First-principles data

1. an isolated pair of neutral Mn and Bi atoms, lowest electronic state found, relative to the separate atoms: scalar-relativistic PBE0 (remark: not checked against measurements; lacks spin-orbit coupling, which matters here) potential energy of interaction with the atoms 1.6 Å apart 16.68 eV, potential energy of interaction with the atoms 1.8 Å apart 6.760 eV, potential energy of interaction with the atoms 2 Å apart 2.063 eV, potential energy of interaction with the atoms 2.2 Å apart 0.037 eV, potential energy of interaction with the atoms 2.4 Å apart -0.706 eV
2. neutral Mn atom interacting with a neutral La atom in vacuum, lowest electronic state found, relative to the separated-atom limit: scalar-relativistic ωB97M-V (remark: not checked against measurements) potential energy of interaction with the atoms 0.7 Å apart 649.0 eV, potential energy of interaction with the atoms 0.8 Å apart 389.3 eV, potential energy of interaction with the atoms 0.9 Å apart 231.4 eV, potential energy of interaction with the atoms 1 Å apart 138.4 eV, potential energy of interaction with the atoms 1.1 Å apart 83.83 eV, potential energy of interaction with the atoms 1.2 Å apart 50.98 eV